DFT results

Crystal; Symmetry; Case; Method; Remark; Result
C5 Si1 Ta5 Ti1; Cm; neutral C(i) defect, 36 atoms/cell; HSE; -; electronic DOS in a window of about ±0.4 eV centered on the Fermi energy 0.271 states/eV per atom
RuAl5; I4/mcm; -; HSE; -; "electronic DOS in a window of about ±0.4 eV centered on the Fermi energy 0.359 states/eV per atom; shear modulus (VRH average) 34.45 GPa; Hill-averaged Young's modulus 93.81 GPa; single-crystal elastic constant C11 179.5 GPa; single-crystal elastic constant C12 69.56 GPa; single-crystal elastic constant C13 63.71 GPa"
Ge3 Ir4 La2 Ti1; P-4m2; -; HISS; doubtful: the average over energy may be far from the value at the Fermi level itself, and can even change the other way; electronic DOS in a window of about ±0.4 eV centered on the Fermi energy 0.456 states/eV per atom
LaRh6Ge3As; P-6m2; Zn substituting for Ge, 1 in 9; r²SCAN; -; electronic DOS in a window of about ±0.4 eV centered on the Fermi energy 0.390 states/eV per atom
Nb2 Pt1 Se6; C2/m; -; DFT-LDA; -; electronic DOS in a window of about ±0.4 eV centered on the Fermi energy 0.230 states/eV per atom
Hf6 N7 Ti1; I4/mmm; Zr(Hf) defect (site 1 of 3), 16.7% Zr doping; HSE12; -; electronic DOS in a window of about ±0.4 eV centered on the Fermi energy 0.264 states/eV per atom
Se10 Sn4 Ta1; P-3m1; Te(Se) defect (site 2 of 5), 1-in-30 replacement; optB88-vdW; doubtful; electronic DOS in a window of about ±0.4 eV centered on the Fermi energy 0.217 states/eV per atom
Pd2 Si1 Y1; P63/mmc; neutral Y(i) defect, 32 atoms/cell; MS1; -; electronic DOS in a window of about ±0.4 eV centered on the Fermi energy 0.463 states/eV per atom
BaZn3Ga; I4mm; neutral Ba vacancy, 25-atom cell; SOGGA; -; electronic DOS in a window of about ±0.4 eV centered on the Fermi energy 0.529 states/eV per atom
N6 Ti1 V1 W4; Pm; neutral C(i) defect, 24 atoms/cell; DFT-LDA; -; electronic DOS in a window of about ±0.4 eV centered on the Fermi energy 0.384 states/eV per atom
WCo; P63/mmc; -; HSE; -; electronic DOS in a window of about ±0.4 eV centered on the Fermi energy 0.573 states/eV per atom
Al1 Pd2; Pnma; Fe(Pd) defect (site 2 of 2), 1-in-16 replacement; optB88-vdW; -; "electronic DOS in a window of about ±0.4 eV centered on the Fermi energy 0.434 states/eV per atom; spin polarization around the Fermi energy -21.05 %; total magnetization of the cell 3.073 μB; maximum local spin moment 2.670 μB"
N5 Nb1 Zr4; R-3m; neutral V(N) defect (site 3 of 3), 30 atoms/cell; HSE; -; electronic DOS in a window of about ±0.4 eV centered on the Fermi energy 0.288 states/eV per atom
ZrPd6Zn; P4/mmm; neutral Zr vacancy, 32-atom cell; optB88-vdW; -; electronic DOS in a window of about ±0.4 eV centered on the Fermi energy 0.778 states/eV per atom
Mg1 N6 Ti5; C2/m; -; HSE; -; electronic DOS in a window of about ±0.4 eV centered on the Fermi energy 0.243 states/eV per atom
B1 W2; I4/mcm; -; AM05; -; electronic DOS in a window of about ±0.4 eV centered on the Fermi energy 0.546 states/eV per atom
Ti2RhNiSb2; R3m; -; r²SCAN+rVV10; -; electronic DOS in a window of about ±0.4 eV centered on the Fermi energy 0.832 states/eV per atom
Al2 Co1 Rh1; P4/mmm; -; BEEF-vdW; -; "electronic DOS in a window of about ±0.4 eV centered on the Fermi energy 0.394 states/eV per atom; spin polarization around the Fermi energy 11.80 %; maximum local spin moment 0.384 μB"
Ni2 Ta1 Te3; -; 2D sheet; HSE; -; electronic DOS in a window of about ±0.4 eV centered on the Fermi energy 0.267 states/eV per atom
Au3 Ca6 Cu1 Pd2; Cmmm; -; DFT-LDA; -; "electronic DOS in a window of about ±0.4 eV centered on the Fermi energy 0.507 states/eV per atom; mixing energy relative to Ca2PdAu and Ca2CuAu in the P4/mmm structure -5.397 meV per atom"
Cu1 O6 Pd3; R3; neutral H(i) defect, 40 atoms/cell; HISS; -; electronic DOS in a window of about ±0.4 eV centered on the Fermi energy 0.304 states/eV per atom
Ag1 La1 Pt4; F-43m; -; HSE; -; electronic DOS in a window of about ±0.4 eV centered on the Fermi energy 0.434 states/eV per atom
C4 Cr2 Mo1 W1; Pmm2; neutral Mo(W) defect, 32 atoms/cell; HSE; -; electronic DOS in a window of about ±0.4 eV centered on the Fermi energy 0.195 states/eV per atom
La2Ag3Cu2; C2/m; Pb substituting for Ag (11-fold site), 1 in 12; r²SCAN; -; electronic DOS in a window of about ±0.4 eV centered on the Fermi energy 0.573 states/eV per atom
SrLaCu2Ga12; I4/mmm; -; GGA-PBEsol; -; "electronic DOS in a window of about ±0.4 eV centered on the Fermi energy 0.251 states/eV per atom; mixing energy relative to SrCuGa6 and LaCuGa6 in the P4/mmm structure 1.875 meV per atom"
ZrAgAl; P63/mmc; Hg substituting for Al, 1 in 12; r²SCAN+SOC; -; electronic DOS in a window of about ±0.4 eV centered on the Fermi energy 0.679 states/eV per atom
Ge3 Mg4 Sn1 Sr2; P-4m2; neutral V(Ge) defect (5-fold site), 30 atoms/cell; r²SCAN; -; electronic DOS in a window of about ±0.4 eV centered on the Fermi energy 0.209 states/eV per atom
In1 La1 Zn1; P63mc; -; DFT-LDA; -; electronic DOS in a window of about ±0.4 eV centered on the Fermi energy 0.362 states/eV per atom
NiV2Se4; P-1; -; BEEF-vdW; doubtful: the average over energy may be far from the value at the Fermi level itself, and can even change the other way; electronic DOS in a window of about ±0.4 eV centered on the Fermi energy 0.790 states/eV per atom
URhGa; P-62m; Pb substituting for Ga, 11.1% Pb; GGA-PBEsol; -; "electronic DOS in a window of about ±0.4 eV centered on the Fermi energy 1.713 states/eV per atom; spin polarization around the Fermi energy 56.22 %; total magnetization of the cell 15.44 μB; maximum local spin moment 1.625 μB"
Ir1 Sc4 Zn3; P4/mmm; neutral V(Zn) defect (site 1 of 3), 32 atoms/cell; GGA-PBEsol; -; electronic DOS in a window of about ±0.4 eV centered on the Fermi energy 0.681 states/eV per atom
Ge2 Ni3 Pd3 Si1; P31m; neutral Ge(Ni) defect, 27 atoms/cell; GGA-PBEsol; -; electronic DOS in a window of about ±0.4 eV centered on the Fermi energy 0.297 states/eV per atom